Task: estimate the harmonic transition-state theory on rev-vdW-DF2 result for the reaction HfCp(NH)Cl3* + H* → HfCp(NH)Cl2* + HCl* on Hf/N-terminated HfN(100) (remark: this method missed its lab check on barriers; only an estimate, as no saddle converged; a reactant or product has no intact minimum).
Answer: common logarithm of the rate constant of the forward reaction in s⁻¹ per site, at 200 °C and unit coverages -22.2, common logarithm of the rate constant of the forward reaction in s⁻¹ per site, at 300 °C and unit coverages -15.9 and common logarithm of the rate constant of the forward reaction in s⁻¹ per site, at 400 °C and unit coverages -11.5

Q: What does r2SCAN+rVV10 on rev-vdW-DF2 geometries give for an ordered monolayer of the phosphonic acid C18H39O3P (R-PO(OH)2 → RPO3H* + ½ H2, R = octadecyl) on clean TiN(100) surface (coverage 3.2 molecules nm⁻², 2 per surface cell) (remark: not checked against measurements)?
A: The per-molecule reaction energy ΔEr (from the uncoated surface and gaseous reactant, ΔEr < 0 favorable) is -4.79 eV and the work function of the bare surface is 2.79 eV.

Task: estimate the result of a mean-field microkinetic model on optB88-vdW//rev-vdW-DF2 (worse than guessing on published processes) for thermal ALD of Ru on Ru(10-11) from Ru(C2H5)Cp(CO)2, then H2 (doses: 10 Pa for 2 s then 100 Pa for 10 s, with 5 s purges) (remark: this model missed its lab check; the model has no sink for the precursor's carbon, so any that stays limits growth; no growth of Ru, with solid C favoured; that may be false, as this functional puts deposition too far uphill).
Answer: net Ru growth per cycle at 100 °C 0.00 atoms/nm², net Ru growth per cycle at 200 °C 0.00 atoms/nm², net Ru growth per cycle at 300 °C 0.00 atoms/nm² and net Ru growth per cycle at 400 °C 0.017 atoms/nm²

Task: estimate the optB88-vdW//rev-vdW-DF2 result for CuI* decomposition into Cu* + I* on aluminum-terminated θ-CuAl2(001) with 21.9 Cu per nm² already adsorbed (surface cell area 1.46 nm²) (remark: this method puts whole depositions too far uphill; the surface itself rearranges; the layer rearranges into a lower form than its reference; an adsorbed state may be short-lived; it may split as it lands; the layer has a lower arrangement that the search missed; the layer is metastable; the products may have a lower form, or attract).
Answer: reaction energy with each species adsorbed separately 0.95 eV

Q: What does r2SCAN + T-matrix and Boltzmann transport give for a Si-on-Se substitution in cubic SeZn (1×10^20 uncharged defects per cm³, each with 2 unpaired electrons) (remark: this method missed its lab check; leaves out scattering by the defect's spin or reorientation; rough, as its electronic state depends on the k-points)?
A: The phonon thermal conductivity at 300 K with the defect's mass mismatch but unchanged force constants is 17.1 W/m·K and the κ_lat at 300 K with the defect modeled as a pure force-constant perturbation is 9.28 W/m·K.

Q: What does harmonic transition-state theory on RPBE//rev-vdW-DF2 give for the reaction AlH3(N(CH3)3)* → AlH3* + N(CH3)3* on Al-terminated γ-TiAl(110) precovered with 7.3 Br per nm² (surface cell area 1.37 nm²) (remark: the layer has a lower arrangement that the search missed; the barrier may be too high, as the path starts above the reactants' lowest state; the saddle has no imaginary mode on a rigid slab; the surface itself rearranges; counts from the reactant's rearranged layer; the top may be too high, as its layer is in a higher form than the reactant's; may include a further rebuilding of the surface; any barrier to entering the layer is left out; may be too fast, as any rise to the separated fragments isn't counted)?
A: The log10 of the probability of reaction per impinging gas molecule at 300 °C, provided the layer does not block it is -7.9.

Task: estimate the r2SCAN+rVV10 with PBEsol's Born charges and ε∞ result for rutile TiO2 with 4 Mg for Ti and 8 Sb for Ti in 12 formula units (lowest arrangement found, stress-free, space group P42/mnm, the ideal rutile cell's axes a ≤ b, single domain at 0 K and fixed strain) (remark: this method missed its lab check; undoped rutile TiO2 comes out much too soft).
Answer: effective k value along b over ±1 MV/cm 10.9, b-axis polarisation at 1 MV/cm relative to zero field 0.88 μC/cm2 and energy storage density at 1 MV/cm along b 0.43 J/cm³

Task: estimate the rev-vdW-DF2 result for Rh(CH2CHCHCH)Cp adsorbed on Rh(100) (remark: this method missed its lab check; an adsorbate's ring lies on the surface, and has nearly left its metal).
Answer: energy of formation from Rh(s), CH4(g) and H2(g) 7.08 eV

Task: estimate the CCSD(T)//ωB97X-D3(BJ) result for the gas-phase dissociation MoOCl(NEtMe) → MoCl(NEtMe) + O (remark: not checked against measurements; some of this molecule's thresholds have a large triples correction; a ground state's spin is unsure).
Answer: BDE(0 K) 6.64 eV

Q: What does PBE0-D3(BJ)//ωB97X-D3(BJ) give for the reactant complex of the gas-phase ligand exchange Ni(dmap)2 + AlH3 → NiH(dmap) + AlH2(dmap) (singlet; dmap: 1-dimethylamino-2-propoxide) (remark: not checked against measurements; spin-contaminated)?
A: The ΔH(298 K) relative to separated reactants is -172.4 kJ mol⁻¹.

Task: estimate the PBEsol on HSE06 geometries result for Hg on Sn's site in rutile SnO2 (P42/mnm) (charge +1, spin 1/2, about C2h symmetry, nucleus: Hg with 6 O at 2.04 to 2.21 Å, part of the defect, 2.21 Å from the atom with the most spin).
Answer: Voronoi spin population of the atom 0.171 electrons

Task: estimate the B3LYP-D4/C-PCM with no outer waters result for the aqueous [MoO3(C6H5O)(OH)]²⁻ ion (distorted trigonal bipyramidal, singlet, ligand bound by 1 phenolic O; ligand, in any protonation state: phenolate).
Answer: highest vibrational wavenumber in the harmonic approximation 3730 cm^-1

Q: What does HSE06 + transition-state theory with r2SCAN prefactors give for interstitial H in non-crystalline Ga-Zn oxide of metal ratio Ga:Zn = 2:1 (S1 (168-atom structural model)) (remark: a learned potential made the glass; the activation energy is too high, to judge by measurements)?
A: The log10 of the defect diffusion coefficient in cm²/s at 100 °C, with the Fermi level at the CBM and trapping at charge -1 is -16.1.

Task: estimate the HSE06 result for the complex formed by a Si-on-Ga substitution and the Ga vacancy in zinc-blende GaP (F-43m) (charge state +1, total spin 3/2, point group approx. Cs) (remark: such values missed their lab check; the ground state is unsure; not corrected for spin contamination; values under 150 MHz may be the supercell's).
Answer: spin-spin contribution to the zero-field splitting D 375 MHz and magnitude of the spin-spin contribution to the fine-structure parameter E 12 MHz

Task: estimate the DD-r2SCAN result for the complex formed by a C-on-O substitution and a H interstitial defect in HfO4Zr (Pc) (on the O sublattice with 1 Hf and 2 Zr neighbours, average bond length 2.11 Å, total magnetization 0 μB for q = +3 and 1 μB for q = +2, in a metastable structure at q = +2) (remark: it has rearranged away from the named sites; one charge is never the lowest (negative U); such values missed their lab check).
Answer: Franck–Condon relaxation energy in charge state +3 after a vertical transition from charge state +2 2.70 eV, Huang–Rhys S of the final charge state +3 after a vertical transition at the geometry of charge state +2 39, effective vibrational energy ħΩ of the charge +3 state along the +3/+2 configuration coordinate 69 meV, Franck–Condon relaxation energy in charge state +2 after a vertical transition from charge state +3 2.47 eV, Huang–Rhys S of the final charge state +2 after a vertical transition at the geometry of charge state +3 54 and effective vibrational energy ħΩ of the charge +2 state along the +3/+2 configuration coordinate 43 meV

Q: What does LAK on r2SCAN geometries give for an O atom (bonded to 3 In and 1 Ga; 3.65 Å from the defect) at an O vacancy with one H 3.7 Å away (charge -1; as H on metal; the missing O was bonded to 4 In; the metals nearest to the vacant site are Ga at 1.7 Å, In at 1.7 Å, In at 1.8 Å, In at 3.2 Å and Zn at 3.6 Å) in amorphous InGaZnO_x (In/Ga/Zn molar ratio 4/1/1) (remark: such values missed their lab check; a learned potential made the glass; it may ionize in a larger cell; metals trap two of the electrons, and in HSE06 such forms are almost never as stable as charge +1)?
A: The oxygen-17 quadrupolar coupling C_Q is 2.37 MHz.

Q: What does rev-vdW-DF2 give for hexafluorobutadiene adsorbed on bare Al(111) (coverage 0.91 per nm², intact) (remark: at best metastable, as a reacted form is lower in r2SCAN+rVV10)?
A: The length of the shortest adsorbate-to-surface C-Al bond is 2.10 angstrom.

Task: estimate the DD-PBE0 on HSE06 geometries result for a Re-on-Ga substitution in wurtzite GaN (P6_3mc) (charge +1, spin 1/2, about Cs symmetry, nucleus: Ga with 4 N at 1.93 to 1.98 Å, 3.28 Å from the atom with the most spin, mean of 2 alike) (remark: the isotropic part lacks core polarization).
Answer: ⁶⁹Ga isotropic hyperfine coupling 57.3 MHz and anisotropic part (A∥ − a_iso)/2 of the ⁶⁹Ga hyperfine interaction 3.61 MHz

Task: estimate the RPBE result for a supported 3-atom Al cluster on adsorbate-free C54-TiSi2(001) (lowest-energy structure found, unreacted with the surface) (remark: the same calculation in r2SCAN+rVV10 missed its lab check; rests on an intact structure that is metastable against reacting with the surface; the thin slab distorts; the surface is metastable, as it has a lower form).
Answer: energy gain per atom on clustering of isolated adatoms (positive if clustering is favourable) 0.38 eV and adatom detachment energy (one atom, final state an isolated adatom) 0.51 eV

Task: estimate the PBEsol result for anatase-type TiO2 with Ti-site co-doping by 3 V and 1 Li per 16 formula units (lowest-energy configuration found, relaxed to zero stress, space group P1, parent anatase axes with a ≤ b, single domain at 0 K and constant strain) (remark: the same calculation in r2SCAN+rVV10 missed its lab check; the cell is polar, so this may be a frozen ferroelectric's response).
Answer: average static dielectric constant 59.8, εa(0) 69.9, static permittivity in the b direction 79.6 and total (ionic + electronic) dielectric constant in the c direction 29.8

Task: estimate the r2SCAN on r2SCAN+rVV10 geometries result for the reaction Si-O + NH3 → Si-NH2 + H-O of one molecule with one Si-O bond in La2Si2O7 (amorphous) (at one 1.62 Å bond of the attacked SiO4 unit, selected for low transition-state energy, the leaving O bound to 1 Si and 2 La at 85° and 125° from the bond) (remark: the same calculation in r2SCAN+rVV10 missed its lab check on reaction energies; a learned potential made the glass; other bonds change too; the search is unsure in glasses with a metal).
Answer: reaction energy relative to the gas-phase molecule and the pristine glass (negative = exothermic) 0.19 eV

Q: What does r2SCAN with HSE06 band edges give for an Er-on-Zr substitution in O2Zr (P4_2/nmc) (remark: this method missed its lab check)?
A: The highest stable charge q is 1 e and the lowest charge state that is stable is -1 e.

Task: estimate the HSE06 on r2SCAN geometries result for an O atom (bonded to 1 Ga and 3 Zn; 3.23 Å from the defect) at an O vacancy (charge +2; the missing O was bonded to 1 Ga and 3 Zn; nearest metals Zn at 2.3 Å, Zn at 2.8 Å, Zn at 3.3 Å, Zn at 3.3 Å and Zn at 3.6 Å) in amorphous Ga-Zn oxide (Ga:Zn = 1:2) (remark: such values missed their lab check; a learned potential made the glass; includes a lasting rearrangement of the glass).
Answer: oxygen-17 quadrupolar coupling C_Q 2.75 MHz

Task: estimate the r2SCAN result for a F interstitial defect in zinc-blende AsGa (F-43m) (net charge +1 e) (remark: its structure depends on the supercell's size).
Answer: minimum fluorine–arsenic separation r_min 1.88 angstrom, minimum fluorine–gallium separation r_min 1.96 angstrom, separation of fluorine from its 2nd nearest neighbouring arsenic atom 2.99 angstrom, separation of fluorine from its 2nd nearest neighbouring gallium atom 3.11 angstrom and d(F–Ga) for the 3rd nearest Ga atom 3.14 angstrom

Task: estimate the RPBE//rev-vdW-DF2 result for SiH2I2 adsorbed on Si-terminated PtSi(011) (axes b < a < c) precovered with 4.4 PF3 per nm² (surface cell area 1.58 nm²) (remark: the same calculation in rev-vdW-DF2 missed its lab check on clean surfaces; the layer has a lower arrangement that the search missed; the search may have missed a lower arrangement of the layer).
Answer: energy of adsorption (negative = exothermic) 0.49 eV

Task: estimate the RPBE//rev-vdW-DF2 result for the reaction Ir(EtCp)(cod)* → Ir(EtCp)* + cod* on Ir(111) precovered with 0.6 (EtCp) per nm² (1.61 nm² cell, cod: 1,5-cyclooctadiene) (remark: a lower path, on which other bonds change too, may exist; DFT didn't follow the whole path; it binds differently on the clean surface; the clean surface's value is doubtful).
Answer: ΔETS relative to the clean surface (gas-phase reference for both) -0.21 eV

Q: What does HSE06-D3(BJ) on r2SCAN+rVV10 geometries give for one Cl atom on a free-standing hexagonal BN monolayer with one N atom and its three nearest neighbours removed and each of the 6 pore-edge atoms saturated by one H (at the top of the permeation barrier)?
A: The net spin magnetic moment μs is 1 μB and the calculated Γ-point band gap (74-atom sheet supercell) is 1.05 eV.

Task: estimate the RPBE ΔSCF on r2SCAN+rVV10 geometries result for a surface Cu atom (bonded to 9 Cu, and to C and Co of the adsorbate; 0.1 Å above the adsorbate-free surface's top heavy atom; one of 2 alike) beside the adsorbed product of the step CCTBA → CO* + C11H10Co2O5* (CCTBA dissociates at its Co-C bond) on bare Cu(111) (coverage 1.14 per nm²) (remark: its lab check passed, but had no case like this; the product may have lower forms).
Answer: Cu 2p3/2 binding energy (referenced to the Fermi level, calibrated to one measured line) 932.83 eV and Cu 2p3/2 BE shift from the substrate signal 0.02 eV

Task: estimate the r2SCAN+rVV10 result for a shorted capacitor of monoclinic (P21/c) HfO2 (001) between O-ended IrO2(100) electrodes (8 cation planes thick, clamped to the polar phase's lattice, twofold axis a along the polar phase's long axis, rutile IrO2 strained to fit the film, abrupt single-domain model, at the wider of its two interfaces) (remark: not checked against measurements; the electrode is strained by up to 5.1%; an electrode reconstructed; the film reconstructed here).
Answer: Hf(film)–Ir(electrode) contacts per unit interface area 14.0 per nm², smallest interatomic separation between film-side Hf and electrode-side Ir 2.76 angstrom and average Hf–Ir contact length (Hf in the film, Ir in the electrode) 3.34 angstrom

Q: What does r2SCAN give for the complex formed by a Cl-on-Se substitution and an O-on-Se substitution in 2H-Se2W (2H polytype, at the measured lattice, charge +1, C3v symmetry, local vibrational mode: the 2nd highest of 4, 2-fold degenerate)?
A: The harmonic frequency is 506 cm^-1 and the harmonic vibrational frequency with ¹⁸O substituted for ¹⁶O at the defect O atom is 478 cm^-1.

Q: What does r2SCAN+rVV10 give for the band of the torsion of OH bonded to Si (one mode per cell) at the reacting site after the step O-H* + O-Hf(OH)3* → (O)2Hf(OH)2* + H2O (earlier: HfCl4 binds at O-H and loses Cl as HCl, then H2O replaces the grafted group's Cl with OH, releasing HCl (three times)) on amorphous SiO2 surface carrying 4.1 × 10¹⁴ OH/cm² (cell area 1.5 nm²) (remark: not checked against measurements; one small patch, and a learned potential made the glass; the product may have lower forms)?
A: The IR intensity per cell from the dynamic dipole normal to the surface is 26 km/mol.

Task: estimate the DD-PBE0 on HSE06 geometries result for interstitial O next to interstitial O in HfO2 (Pca21) (charge -1, spin 1/2, about C1 symmetry, nucleus: Hf with 8 O at 2.03 to 2.29 Å, 4.29 Å from the atom with the most spin) (remark: this charge is never the stable one; the electron may be partly the host's own; the isotropic part lacks core polarization).
Answer: ¹⁷⁷Hf isotropic hyperfine parameter a_iso 8.61 MHz and axial part (A∥ − A_iso)/2 of the ¹⁷⁷Hf hyperfine tensor 3.91 MHz